Computed values

LAK on r2SCAN geometries run on amorphous In2O3, In atom (bonded to 6 O; to 5 O without the defect; 3.42 Å from the defect) at interstitial H (charge -1; as H on metal; nearest metals In at 1.7 Å, In at 2.0 Å, In at 3.0 Å, In at 3.1 Å and In at 3.1 Å) (remark: such values missed their lab check, which had only other elements; a learned potential made the glass; usually not the lowest form at this charge; includes a lasting rearrangement of the glass) finished: ¹¹⁵In nuclear quadrupole coupling constant (C_Q) = 213 MHz
CCSD(T)//ωB97X-D3(BJ) run on gas-phase dissociative electron attachment e⁻ + ZnMe2 → ZnMe⁻ + CH3 (remark: not checked against measurements) finished: reaction threshold energy from thermochemistry at 0 K = 2.38 eV
harmonic transition-state theory on optB88-vdW//rev-vdW-DF2 run on the reaction SiI3N(C(CH3)(NCH(CH3)2))(CH(CH3)2)* → iPr-amd* + SiI3* on Co/Si-terminated CoSi(100), iPr-amd: N,N'-diisopropylacetamidinate (remark: the same calculation in rev-vdW-DF2 missed its lab check on barriers; an adsorbate has partly split; a lower, chelated state may have been missed; only an estimate, as no saddle converged) finished: log10 of the forward rate constant in s⁻¹ at 200 °C = -5.9, log10 of the forward rate constant in s⁻¹ at 300 °C = -2.6, log10 of the forward rate constant in s⁻¹ at 400 °C = -0.2
DFT (PBEsol) run on interstitial oxygen in an m-HfO2(010) stack contacted on both sides by TiN(001) electrodes, 2.1 Å from the terminating plane of the electrode at interface 1, density per area 9.4×10¹³ cm⁻² (remark: one site in one model; the defect moves or rebonds away from this site; includes another atom's leaving its site) finished: number of electrons transferred from the defect to the electrode (Bader) = -0.80, Bader effective charge of the O atom (negative = electrons gained) = -1.27 e
DFT (PBEsol) run on Hf0.5Zr0.5O2 (polar orthorhombic Pca2₁) doped with Fe on 18.8% of the cation sublattice and charge-balanced by vacancies on 4.69% of O sites, all stresses relaxed to zero, one SQS model Hf13Zr13Fe6O61, homogeneous (not domain-wall) switching with polar and spacer layers swapped (remark: not checked against measurements; an electronic state is unsure) finished: energy offset of the reversed-polarization state from the starting state, without dopant migration = 37.1 meV per formula unit, ½ΔP on switching, c-axis component = 41.5 μC cm⁻²
ωB97M-V/SMD//B3LYP-D4 with no outer waters run on [SiO(C2H2O3)(OH)2]2− in water, tetrahedral, singlet, ligand bound by 1 alcohol O; ligand, in any protonation state: glycolate finished: HOMO level = -9.274 eV, LUMO energy (may be a diffuse state) = 0.927 eV, solvation energy ΔE_solv in implicit solvent = -855.0 kJ mol⁻¹, dipole moment μ about the centre of mass = 6.18 D
DFT (r2SCAN) run on a-In-Zn-O (cation ratio In:Zn = 1:1), O atom (bonded to 3 In and 1 Zn; 2.82 Å from the defect) at an O vacancy holding one H (charge +1; as H on metal; the missing O was bonded to 1 In and 3 Zn; nearest metals Zn at 1.7 Å, In at 2.2 Å, Zn at 2.4 Å, Zn at 2.5 Å and In at 3.3 Å) (remark: not checked against measurements; a learned potential made the glass; without the cell's charged background, about 0.2 eV higher per unit of positive charge; with the core hole its sign may differ) finished: initial-state O 1s core-level shift (CLS) from the mean O binding energy in the defect-free film = 0.37 eV, defect-induced initial-state shift in the O 1s binding energy of the same atom = 0.07 eV
DFT (r2SCAN) run on GaAs (F-43m), under a constant hydrostatic pressure of 4 GPa, in tension along [111], other stresses relaxed, stress and strain counted from the hydrostatic state finished: Cauchy stress at 15% tensile strain = 17.2 GPa, Cauchy stress at 17.5% tensile strain = 17.8 GPa, Cauchy stress at 20% tensile strain = 17.5 GPa, Cauchy stress at 22.5% tensile strain = 16.2 GPa
r2SCAN ΔSCF on r2SCAN+rVV10 geometries run on bare monoclinic HfO2(-111), Hf atom (bonded to 3 N and 5 C, and to 2 O of the surface) of intact adsorbed HfCp(NMe2)3, coverage 0.76 per nm² (remark: its lab check passed, but had no case like this; less sure for a transition metal in a compound) finished: Hf 4f7/2 CLS relative to the substrate component = -0.40 eV, Hf 4f7/2 BE shift from the substrate line (initial-state part only) = -0.17 eV, final-state term of ΔE_B(Hf 4f7/2) relative to the substrate peak = -0.23 eV
optB86b-vdW on r2SCAN geometries run on trigonal Ta2N (P-31m), Co impurity, chemical potentials bounded by the elemental phases or spontaneous vacancy formation, competing compounds not considered (remark: not checked against measurements) finished: equilibrium activation energy for diffusion by the interstitial mechanism, relative to its most stable site (Ta-rich limit) = 2.87 eV, equilibrium activation energy for diffusion by the interstitial mechanism, relative to its most stable site (N-rich limit) = 4.42 eV
scalar-relativistic LDA run on two-atom system of uncharged B and Cu in free space, head-on impact, CM-frame energies, lowest electronic state obtained (remark: not checked against measurements) finished: minimum internuclear distance at a collision energy of 1 eV = 1.311 Å, minimum internuclear distance at a collision energy of 3 eV = 1.243 Å, minimum internuclear distance at a collision energy of 10 eV = 1.095 Å, minimum internuclear distance at a collision energy of 30 eV = 0.899 Å, minimum internuclear distance at a collision energy of 100 eV = 0.684 Å, minimum internuclear distance at a collision energy of 300 eV = 0.506 Å
RPBE//rev-vdW-DF2 run on dissociation of adsorbed CH3NC(CH3)NC into adsorbed CH2NC(CH3)NC and H on Ru(0001) finished: E_a from the adsorbed reactant = 0.55 eV
HSE06-D3//r2SCAN+rVV10 run on HNMe2 adsorbed on amorphous Si3N4 with 4.3 NH2 and 4.3 NH per nm², molecular adsorption, coverage 0.86 nm⁻² (remark: not checked against measurements; one small patch, and a learned potential made the glass; the surface is metastable, as it has a lower form) finished: adsorption energy E_ads (negative = exothermic) = -0.79 eV
RPBE run on MnP-type NiSi (Pnma), point defect Ti_{Ni} (remark: not checked against measurements) finished: trace of the relaxation volume tensor = 9.3 Å3, formation energy sensitivity to equibiaxial tensile strain in the (001) plane, ∂E_form/∂ε = -54 meV/%, dE_f/dε (uniaxial stress ∥ [100], tensile ε > 0) = -32 meV/%
r2SCAN on HSE06 geometries run on Si, C_{i}–F_{i} pair, charge 0, spin 1/2, about Cs symmetry, nucleus: C with 3 Si at 1.79 to 1.87 Å, part of the defect and with the most spin (remark: sensitive to the k-mesh; in a test radical the isotropic part was over 25% off the all-electron value) finished: carbon-13 contact hyperfine coupling = 104 MHz, ¹³C anisotropic hyperfine parameter b (A∥ = a + 2b) = 51.3 MHz
rev-vdW-DF2 run on free-standing single layer of 1T-HfSe2 with one adsorbed chlorine atom finished: ground-state charge for electron chemical potential at midgap = -1 e
rev-vdW-DF2 run on surface decomposition of SiBr3N(CH3)2* to SiBr2N(CH3)2* + Br* on the Si termination of tetragonal-phase MoSi2(112) finished: stretched Si-Br bond length in the TS geometry (bond breaking) = 2.38 Å, imaginary frequency of the transition state (magnitude, rigid slab) = 98 1/cm, net QTAIM charge on the adsorbate in the transition state = -0.34 e, ZPE(TS) − ZPE(reactant state) = -0.03 eV
ωB97M-V//r2SCAN+rVV10 run on H-terminated 4H-SiC(0001) with bilayer steps, reaction SiCl2(g) + H* → SiHCl2* (insertion in a surface bond) at a surface C atom at a step's edge, 2.62 nm² surface cell (remark: not checked against measurements) finished: E_ads before reaction (negative = bound) = -0.47 eV, ΔE_rxn from the separated reactants to the product = -1.25 eV
rev-vdW-DF2 run on C2H6 surface species on a CoSi2(111) slab with silicon termination (remark: this method missed its lab check on binding energies) finished: harmonic Gibbs free energy of adsorption at 10 Pa and 200 °C = 0.74 eV, harmonic Gibbs free energy of adsorption at 10 Pa and 300 °C = 0.92 eV, harmonic Gibbs free energy of adsorption at 10 Pa and 400 °C = 1.10 eV
RPBE//rev-vdW-DF2 run on SiF2(ads) on O-precovered Mo(110) with an O areal density of 10.7 × 10^14 cm⁻², surface cell area 1.12 nm² (remark: the same calculation in rev-vdW-DF2 missed its lab check on clean surfaces; the layer rearranges into a higher form than its reference, and a lower one may exist; the layer has a lower arrangement that the search missed) finished: E_ads (negative if bound) = -1.13 eV, weakening of adsorption relative to the clean surface (positive if weaker) = 0.80 eV
transition-state theory on rev-vdW-DF2//r2SCAN+rVV10 run on amorphous TiO2 with 4.1 OH per nm², reaction C6H6N* + H2O → aniline + OH* at a full inhibitor layer of aniline (bound by aniline + OH* → C6H6N* + H2O; 2.7 per nm²), 1.46 nm² cell, gas at 10 Pa (remark: r2SCAN+rVV10 missed its lab check on layers' densities and losses; one patch of a glass that a learned potential made) finished: k_B T² d ln k_des/dT for the gaseous product at 250 °C = 0.63 eV, 250 °C desorption rate constant of the gaseous product, as log10(k/s⁻¹) = 12.1
r2SCAN+rVV10 run on rutile-phase TiO2 containing 1 Al and 1 Ta in place of Ti atoms per 8 formula units, most energetically favorable configuration examined, (110) film with -2% biaxial misfit strain, symmetry Cm, ideal rutile parent-cell axes a ≤ b (remark: this method missed its lab check; for one orientation of the dopants; the cell is polar, so this may be a frozen ferroelectric's response; r2SCAN+rVV10 missed a lab check of how strain shifts anatase's soft mode; undoped rutile TiO2 comes out much too soft) finished: soft-mode wavenumber along a = 58 1/cm, soft-mode frequency (E ∥ b) = 58 1/cm, soft-mode frequency ω_s in the c direction = 228 1/cm, a-axis soft-mode contribution normalized to the a-axis ionic dielectric constant = 0.28, proportion of the ionic dielectric response along b arising from the soft phonon = 0.28, soft-mode fraction of the ionic dielectric constant along c = 0.24
PBEsol at r2SCAN's lattice run on alpha-quartz SiO2, Zr_{Si}–O_{i} pair, charge 0, C1 symmetry, atom: the defect's O, with 1 O and 1 Zr as neighbours finished: highest local vibrational mode (LVM) frequency with only this atom allowed to move = 609 1/cm
binary-encounter-Bethe (BEB) theory on Hartree-Fock orbitals with an ωB97M-V threshold run on gaseous PtOCl, name: chlorooxoplatinum (remark: not checked against measurements; its ionization threshold is unsure; Hartree-Fock's electronic state may differ from DFT's; a ground state's spin is unsure; spin-contaminated) finished: peak total electron-impact ionisation cross-section = 9.26 Å², peak position of the electron-impact ionization cross section = 82 eV
r2SCAN + harmonic transition-state theory run on ordinary oxygen site in the vicinity of the interface of amorphous SiO2 on amorphous InGaZnO4, 3.0 Å into the amorphous SiO2 from interface 2, total charge +1, reaction: O-H → H on another O, sought towards the channel's middle (remark: one path at one site in one model; only H's modes are counted; no tunnelling; not checked against measurements) finished: hydrogen-to-deuterium isotope effect on the backward reaction rate at 125 °C = 3.7, hydrogen-to-deuterium isotope effect on the backward reaction rate at 400 °C = 2.3
harmonic transition-state theory on rev-vdW-DF2 run on reaction Mo((CH3)3CN)(N(CH3)2)* → Mo(N(CH3)2)* + (CH3)3CN* on Mo/N-terminated β-Mo2N(001) (remark: this method missed its lab check on barriers; a much lower path may exist; an earlier saddle may be higher) finished: log10 of the site-normalized backward rate constant in s⁻¹ at unit coverages, 300 °C = 7.4
ωB97M-V//ωB97X-D3(BJ) run on gaseous SiF3(hfac), name: trifluoro(hexafluoroacetylacetonato)silane finished: carbon 2p content of the orbital vacated by vertical electron removal = 61 %, oxygen 2p content of the orbital vacated by vertical electron removal = 31 %, r.m.s. radius of the orbital that loses an electron on vertical ionisation = 1.6 Å
HSE06 on r2SCAN geometries run on cubic AlSb (F-43m), CTB on (111), rotational twin, 3% out-of-plane tensile strain, constant-stress energetics (work against the stress included), periodic array with 36 Å spacing (remark: not checked against measurements; a shift away from the gap comes only from the repetition) finished: calculated decrease in band gap = 0.007 eV, valence band maximum relative to that of the perfect crystal = 0.012 eV, ΔE_c relative to the perfect crystal (positive = higher in energy) = 0.005 eV
harmonic transition-state theory on r2SCAN+rVV10//rev-vdW-DF2 run on dissociation of adsorbed SiH2 into adsorbed SiH and H on Ir(211) (remark: the same calculation in rev-vdW-DF2 missed its lab check on barriers; the saddle is mainly another motion than the bond's breaking) finished: log10 of the forward rate constant in s⁻¹ at 200 °C = 12.3, log10 of the forward rate constant in s⁻¹ at 300 °C = 12.4, log10 of the forward rate constant in s⁻¹ at 400 °C = 12.4, log10 of the site-normalized backward rate constant in s⁻¹ at unit coverages, 300 °C = -5.2
scalar-relativistic r2SCAN run on two-atom system of uncharged Be and Cr in free space, head-on impact, CM-frame energies, lowest electronic state obtained (remark: not checked against measurements) finished: minimum internuclear distance at a collision energy of 1000 eV = 0.2865 Å, minimum internuclear distance at a collision energy of 3000 eV = 0.1685 Å
RPBE//r2SCAN+rVV10 run on initially clean Ge(100)-p(2×2) with buckled dimers after adsorption of 6.3 F atoms per nm², removal of one surface atom as GeF(g), 1.28 nm² surface cell (remark: not checked against measurements; an upper bound) finished: ΔE_rem (minimum over sites found, any ligands supplied by the surface) = 3.06 eV
r2SCAN-D4//ωB97X-D3(BJ) run on gas-phase dissociative electron attachment e⁻ + GeH2Ph → GeHPh + H⁻ (remark: not checked against measurements) finished: reaction threshold energy from thermochemistry at 0 K = 1.77 eV